Computed values

We ran revPBE on VSc₃KP₄ (No. 215) (remark: doubtful) and found that its density of states within about 0.4 eV of the Fermi level is 0.921 states/eV per atom. When a neutral cobalt vacancy (V_Co) in Co₂P (No. 139) (biaxially strained by +1.5% in the (001) plane, cell of 24 atoms) is calculated with DFT-LDA, the density of states within about 0.4 eV of the Fermi level is 0.623 states/eV per atom. We ran PBE+D3(BJ) on neutral phosphorus on the aluminum site (P_Al) in ordered AlP₀.₅As₀.₅ (No. 166) (52-atom supercell) and found that its density of states within about 0.4 eV of the Fermi level is 0.314 states/eV per atom. We ran DFT-LDA on B2 OsTi and found that its density of states within about 0.4 eV of the Fermi level is 0.221 states/eV per atom. We ran GGA-PBE on LiMgCo12P8 (P-6m2) and found that its density of states within about 0.4 eV of the Fermi level is 0.593 states/eV per atom and its energy of mixing from MgCo6P4 and LiCo6P4 in the P-6m2 structure is -1.295 meV/atom. When Cr3Si-type PtMo₃ is calculated with GGA-PBEsol, the density of states within about 0.4 eV of the Fermi level is 0.962 states/eV per atom. We ran WC on NbHfO₄ (No. 115) (remark: doubtful) and found that its density of states within about 0.4 eV of the Fermi level is 0.517 states/eV per atom. When neutral molybdenum on the niobium site (Mo_Nb) in MoNbS₂Se₂ (No. 187) (24-atom supercell) is calculated with rev-vdW-DF2 (remark: doubtful), the density of states within about 0.4 eV of the Fermi level is 0.342 states/eV per atom. When nitrogen incorporated on the oxygen sublattice (N_O) in Os₂CsO₆ (No. 141) (1/24 substitution) is calculated with GGA-PBEsol (remark: doubtful: the average over energy may be far from the value at the Fermi level itself, and can even change the other way), the density of states within about 0.4 eV of the Fermi level is 0.525 states/eV per atom. When chlorine incorporated on the tellurium sublattice (Cl_Te) (7-fold site) in PdRuLa₇Te₂ (No. 8) (16.7% Cl substitution) is calculated with GGA-PBE, the density of states within about 0.4 eV of the Fermi level is 1.006 states/eV per atom. When Sn₅Ge (No. 1) is calculated with GGA-PBE (remark: doubtful), the density of states within about 0.4 eV of the Fermi level is 0.106 states/eV per atom. When antimony incorporated on the germanium sublattice (Sb_Ge) (site 1 of 4) in PbSi₄CGe₄ (No. 44) (25% Sb substitution) is calculated with DFT-LDA (remark: doubtful), the density of states within about 0.4 eV of the Fermi level is 0.214 states/eV per atom.